Calculated properties

HSE06 predicts that trigonal Ga3AlP2Sb2 (P3m1, trigonal) has an average volume per atom of 24.6 Å3/atom. r2SCAN gives monoclinic Ag2HgSnSTe3 (Cm, monoclinic) an average volume per atom of 31.4 Å3/atom.